Computed values

Within LDA, PdRu₂Hf₃ (P4/mmm, No. 123) (remark: doubtful: it includes the strain energy of another functional's geometry) is found to have an E_form of -0.71 eV per atom. Within r2SCAN, AgAlB4 (Immm) is found to have a ρ_calc of 5.193 g/cm³, a mean nearest-neighbour (NN) spacing of 1.978 Å, a lattice parameter along the a axis of 3.061 Å, a lattice constant b of 5.290 Å, a c of 7.033 Å and a ⟨d⟩ from the Ag site to its 12 NNs of 2.508 Å. MgGeBi₂ (I4̄2d, No. 122) was studied in PBEsol, where its E_form equals 0.11 eV per atom. ZnAg₂SiTe₄ (I4̄, No. 82) was studied in r2SCAN (remark: doubtful), where its mean clamped-ion dielectric constant equals 9.225 and its directionally averaged long-wavelength refractive index equals 3.037.